1. monoclinic SnPt5 [C2/m]: LDA calculated band gap 0.0 eV
2. CaSn2 [P-3m1], +1.5% uniaxial strain along [11-20]: LAK cell volume per atom 32 Å3/atom
3. Mg6Si2N [Fm-3m]: LAK calculated band gap 0.0 eV
4. rhombohedral AgBa2LiBr6 [R3]: MACE-MPA-0 (machine-learned potential) (remark: without LO-TO splitting) maximum zone-center phonon frequency (no LO-TO splitting) 166 1/cm
5. monoclinic In2Li2TeSe3 [C2]: LDA (remark: doubtful: it includes the strain energy of another functional's geometry) E_f -0.8 eV/atom
6. monoclinic Al4AsSbBi2 [P2/m]: GGA-PBEsol d_min(Al–first shell) 2.660 Å, maximum first-shell Al–neighbour separation r_max 3.047 Å
7. tetragonal Mo3TiTa [I4mm]: LAK mean density of states in a window of roughly ±0.2 eV centred on EF 0.984 states/eV per atom
8. trigonal MoTaS3Te [P3m1]: rVV10 (remark: without LO-TO splitting) maximum zone-center phonon frequency (no LO-TO splitting) 414 1/cm
9. tetragonal ordered Sn0.75Ge0.25 [P-4m2]: r²SCAN mean density of states in a window of roughly ±0.4 eV centred on EF 0.073 states/eV per atom, highest Gamma-point phonon wavenumber of the calculated cell 213.6 1/cm, mixing energy relative to Ge and Sn in the Fd-3m structure 40.08 meV atom⁻¹
10. tetragonal Cr2V [I4/mmm]: GGA-PBEsol cell volume per atom 12 Å3/atom
11. MgRuPdIn [F-43m]: HSE cell volume per atom 16 Å3/atom
12. tetragonal BiNa2KO4 [I-42m]: GGA-PBEsol directional harmonic mean hole mass ⟨1/mh*⟩⁻¹ 1.399 m_0, Hill shear modulus 13.29 GPa, Young's modulus E in the Hill approximation 35.37 GPa, second-order elastic constant C11 88.56 GPa, second-order elastic constant C12 25.39 GPa
13. rhombohedral FeVF6 [R-3], -2% (0001) biaxial strain: HSE12 (remark: doubtful) calculated band gap 3.5 eV
14. chalcopyrite-type CuPN2, +1.5% [110] uniaxial strain: PET-OMat-S (machine-learned potential) direction-averaged lattice contribution to the thermal conductivity at 300 K 7.984 W/m-K, κL perpendicular to c at 300 K 6.932 W/m-K, κL,c(300 K) 10.09 W/m-K, direction-averaged lattice contribution to the thermal conductivity at 300 K with every element isotopically pure 8.007 W/m-K
15. tetragonal InAg2BSe4 [I-4]: HSE E_f -0.4 eV/atom
16. ZrCoBi [F-43m], -2% uniaxial strain along [110]: r²SCAN (remark: without LO-TO splitting) maximum zone-center phonon frequency (no LO-TO splitting) 227 1/cm